Crystal & Symmetry & System & Theory & Density of states within about 0.4 eV of the Fermi energy [states/eV per atom] \\
\hline
orthorhombic Pt1 Rh1 Ru2 & #25 & Au-on-Ru substitution (next to 2 Pt, 4 Rh and 6 Ru), 12.5% Au doping & GGA-PBE & 1.258 \\
W5Mo2C7 & Cm & neutral H interstitial, 42-atom cell & r²SCAN+D3(BJ) & 0.136 \\